Computed values

[DFT-r2SCAN] substitutional Ti on Ni sites at the NiAl(110)/3C-SiC(111) interface (Si-terminated SiC), solute on an Ni site 0.6 Å from the interface, one per 1.16 nm², 10:14 cell match, 10.9° rotation, SiC strain 1.4% and -0.6% (remark: not checked against measurements; an idealized interface, with no sites tried inside the SiC): E_seg relative to a substitutional site in bulk NiAl (negative if bound) = -1.74 eV
[DFT-PBEsol] Ta substituting for Ni at the coincidence interface of NiAl(110) with bcc Ta(110), 1 solute per 0.70 nm², 2:3 surface unit cell match, twist angle 0°, Ta strain 0.1% and 0.1% (remark: not checked against measurements; an idealized interface, with no sites tried inside the Ta): E_seg,min (from a substitutional site in bulk NiAl, negative if bound) = -1.22 eV